Calculated properties

We ran harmonic transition-state theory on rev-vdW-DF2 on the dissociation of adsorbed AlI₃ into adsorbed AlI₂ and I on Al/Sc-terminated Al₃Sc(111) with 16.4 preadsorbed Al atoms per nm² (A = 1.16 nm²) (remark: this method missed its lab check on clean surfaces' barriers; the surface itself rearranges; counts from the reactant's rearranged layer; may be too fast, as any rise to the separated fragments isn't counted) and found that its reactive sticking coefficient at 300 °C (log10) is 0.0.
We ran rev-vdW-DF2 on an ordered monolayer of the thiol C12H10S (R-SH → RS* + ½ H2, R = biphenyl-4-yl) on adsorbate-free Rh(111) surface (grafting density 4.02 molecules/nm², 2 per simulation cell) (remark: not checked against measurements) and found that its per-molecule reaction energy ΔEr (from the uncoated surface and gaseous reactant, ΔEr < 0 favorable) is -2.55 eV, its ΔE_rxn per unit area (vs uncoated surface + gas, negative if exothermic) is -10.3 eV/nm² and its WF of the uncoated surface is 5.45 eV.